Simulation summary

| formula | space group | case | theory | remark | result |
|---|---|---|---|---|---|
| Cu4K4SeS3 | Imm2 | (010) biaxial strain, ε = -1.2% | PET-OMAD-S+D3(BJ) (machine-learned potential) | without LO-TO splitting | ω_max(Γ) 361 cm-1 |
| InAgCl4 | I-4 | - | AK13 | - | average electron effective mass 1.58 m_e |
| MgBa2S2Br2 | I4/mmm | (100) biaxial strain, ε = -1% | DFT-HSE06 | - | calculated energy band gap 3.45 eV |
| TcLiRb2O4 | I-4 | - | MACE-MPA-0 (machine-learned potential) | without LO-TO splitting | ω_max(Γ) 744 cm-1 |